Calculated properties

strontium iridium indium oxide Sr2IrInO6 [C2/m, no. 12], neutral V_Sr center, 30-atom cell, from the pure elements
functional: PBEsol
defect formation energy: 6.53 eV

K2SBrCl5 [I4mm]
functional: HSE06
hole mass (harmonic mean over directions): 1.665 m_e
energy of mixing from K2SCl6 and K2SBr6 in the Fm-3m structure: 3.540 meV/atom

BiSF, isolated sheet
functional: LAK
remark: doubtful
ionization potential: 7.39 eV

cubic CsMnCl3, neutral V_Mn center, 40-atom cell
functional: r²SCAN
calculated widest gap near the Fermi level: 2.227 eV
calculated gap between filled and empty levels: 0.000 eV